Calculations on In4Sb2S9 (space group P-3c1) (temperature: 300, bands: hse06, doping: 19) with Boltzmann transport at a constant relaxation time (r2SCAN's bands fitted to HSE06's, with spin-orbit coupling) yield a CRTA Seebeck coefficient α at 300 K for 10¹⁹ cm⁻³ electron doping of -356 μV K⁻¹, an electron conductivity effective mass at 300 K and a carrier concentration of 10¹⁹ cm⁻³ of 0.55 m0, an n-type complexity factor N$_{v}$*K* at 300 K and n = 10¹⁹ cm⁻³ of 5.0, a maximum n-type power factor at 300 K (τ = 10 fs) of 18.1 μW/(cm K²), a best-axis power factor S²σ at optimal electron doping at 300 K for a relaxation time of 10 fs of 22.1 μW/(cm K²) and an n-type power factor anisotropy at 300 K (best-axis peak over worst-axis value at the same doping) of 1.4.